Calculated properties

Crystal	Case	Method	Remark	Tail-group tilt (from surface normal) [deg]
adsorbate-free Co(0001) surface	ordered monolayer of the carboxylic acid C13H10O2 (R-COOH → RCOO* + ½ H2, R = biphenyl-4-yl), packing density 3.17 molecules/nm², 1 per supercell	rev-vdW-DF2	this kind of calculation missed its lab check; such tilts were far too large	46
adsorbate-free Pt(111) surface	ordered monolayer of the phosphonic acid C18H39O3P (R-PO(OH)2 → RPO3* + H2, R = octadecyl), packing density 3.75 molecules/nm², 1 per supercell	rev-vdW-DF2	this kind of calculation missed its lab check; such tilts were far too large	48
clean NiAl(110) surface	ordered monolayer of the alcohol C12H26O (R-OH → RO* + ½ H2, R = dodecyl), packing density 4.33 molecules/nm², 1 per supercell	rev-vdW-DF2	this kind of calculation missed its lab check; such tilts were far too large	41
adsorbate-free Ni(111) surface	ordered monolayer of the amine C8H19N (R-NH2 → RNH2*, R = octyl), packing density 4.81 molecules/nm², 1 per supercell	rev-vdW-DF2	this kind of calculation missed its lab check; such tilts were far too large	32
clean rutile TiO2 (110) surface	ordered monolayer of the phosphonic acid C12H24F3O3P (R-PO(OH)2 → RPO3H* + H*, R = 12,12,12-trifluorododecyl, H* on a surface anion), packing density 2.61 molecules/nm², 1 per supercell	rev-vdW-DF2	this kind of calculation missed its lab check; sensitive to the slab's thickness; such tilts were far too large	62
bare rutile SnO2(110)	ordered monolayer of the phosphonic acid C6H6F9O3P (R-PO(OH)2 → RPO3H* + H*, R = 1H,1H,2H,2H-perfluorohexyl, H* on a surface anion), 2.33 molecules per nm², 1 per cell	rev-vdW-DF2	this kind of calculation missed its lab check; sensitive to the slab's thickness; such tilts were far too large; protons moved, so the layer isn't quite the equation's product	62
α-quartz SiO2(10-10) with 7.6 vicinal silanols per nm²	ordered monolayer of the silanetriol C4H12O3Si (O-H* + R-Si(OH)3 → O-Si(OH)2R* + H2O, R = butyl), packing density 3.82 molecules/nm², 1 per supercell	rev-vdW-DF2	this kind of calculation missed its lab check; such tilts were far too large; the silanes aren't cross-linked	49